Simulation summary

Calculations on O₈SiZr₃ [I4̄2m] with diffusion Monte Carlo on cohesion (with LDA's fixed nodes, against r²SCAN) yield a DMC correction to the cohesive energy of 0.08 eV/atom. With diffusion Monte Carlo on cohesion (with LDA's fixed nodes, against r²SCAN), we obtain for pyrite-type magnesium ditelluride a DMC correction to the cohesive energy of 0.06 eV/atom. With diffusion Monte Carlo on cohesion (with LDA's fixed nodes, against r²SCAN), we obtain for high-temperature clinoenstatite (magnesium metasilicate) [C2/c] a DMC correction to the cohesive energy of 0.01 eV/atom. Calculations on P (phosphorus) [P6₃/mmc] with diffusion Monte Carlo on cohesion (with LDA's fixed nodes, against r²SCAN) yield a DMC correction to the cohesive energy of -0.10 eV/atom. With diffusion Monte Carlo on cohesion (with LDA's fixed nodes, against r²SCAN), we obtain for rubidium strontium iodide (Rb₂Sr₃I₈) [R3̄m] a DMC correction to the cohesive energy of 0.07 eV/atom. With diffusion Monte Carlo on cohesion (with LDA's fixed nodes, against r²SCAN), we obtain for Rb₃SbSe₃ [P2₁3] a DMC correction to the cohesive energy of 0.09 eV/atom. Calculations on BeCdN₄Si₂ [I4̄] with diffusion Monte Carlo on cohesion (with LDA's fixed nodes, against r²SCAN) yield a DMC correction to the cohesive energy of -0.01 eV/atom. Calculations on MgAl10O16 [R3m] with diffusion Monte Carlo on cohesion (with LDA's fixed nodes, against r²SCAN) yield a DMC correction to the cohesive energy of 0.01 eV/atom. Calculations on anti-Ruddlesden–Popper As₂Ba₄O [I4/mmm] with diffusion Monte Carlo on cohesion (with LDA's fixed nodes, against r²SCAN) yield a DMC correction to the cohesive energy of -0.14 eV/atom. With diffusion Monte Carlo on cohesion (with LDA's fixed nodes, against r²SCAN), we obtain for cotunnite-type SrH2 [Pnma] a DMC correction to the cohesive energy of -0.05 eV/atom. Calculations on wurtzite BP [P63mc] with diffusion Monte Carlo on cohesion (with LDA's fixed nodes, against r²SCAN) yield a DMC correction to the cohesive energy of -0.10 eV/atom. With diffusion Monte Carlo on cohesion (with LDA's fixed nodes, against r²SCAN+rVV10), we obtain for BaSI [C2/m] a DMC correction to the cohesive energy of -0.17 eV/atom. With diffusion Monte Carlo on cohesion (with LDA's fixed nodes, against r²SCAN+rVV10), we obtain for SiAs4S8 [F-43m] a DMC correction to the cohesive energy of -0.25 eV/atom. With diffusion Monte Carlo on cohesion (with LDA's fixed nodes, against r²SCAN), we obtain for barium strontium oxide (Ba₃Sr₄O₇) [R3̄m] a DMC correction to the cohesive energy of -0.11 eV/atom. With diffusion Monte Carlo on cohesion (with LDA's fixed nodes, against r²SCAN), we obtain for MgAl₂S₄ (magnesium thioaluminate) [Fd3̄m] a DMC correction to the cohesive energy of -0.02 eV/atom. With diffusion Monte Carlo on cohesion (with LDA's fixed nodes, against r²SCAN), we obtain for Al₂MgN₄Si [I4̄2m] a DMC correction to the cohesive energy of 0.00 eV/atom. With diffusion Monte Carlo on cohesion (with LDA's fixed nodes, against r²SCAN+rVV10), we obtain for crystalline pyrazine (C₄H₄N₂) a DMC correction to the cohesive energy of -0.02 eV/atom. With diffusion Monte Carlo on cohesion (with LDA's fixed nodes, against r²SCAN), we obtain for strontium magnesium arsenide (SrMg₂As₂) [P3̄m1] a DMC correction to the cohesive energy of -0.09 eV/atom. With diffusion Monte Carlo on cohesion (with LDA's fixed nodes, against r²SCAN), we obtain for Al₂PSb [P4̄m2] a DMC correction to the cohesive energy of -0.04 eV/atom. Calculations on barium calcium antimonide (BaCa₂Sb₂) [P3̄m1] with diffusion Monte Carlo on cohesion (with LDA's fixed nodes, against r²SCAN+rVV10) yield a DMC correction to the cohesive energy of -0.30 eV/atom. Calculations on KNa2BO3 [Pmmn] with diffusion Monte Carlo on cohesion (with LDA's fixed nodes, against r²SCAN) yield a DMC correction to the cohesive energy of 0.00 eV/atom. With diffusion Monte Carlo on cohesion (with LDA's fixed nodes, against r²SCAN), we obtain for orthorhombic beryllium silicon nitride a DMC correction to the cohesive energy of -0.01 eV/atom. With diffusion Monte Carlo on cohesion (with LDA's fixed nodes, against r²SCAN), we obtain for Sr₃Al₂O₆ (tristrontium aluminate) [R3̄] a DMC correction to the cohesive energy of -0.07 eV/atom. Calculations on K3I2Br [P-3m1] with diffusion Monte Carlo on cohesion (with LDA's fixed nodes, against r²SCAN) yield a DMC correction to the cohesive energy of 0.12 eV/atom.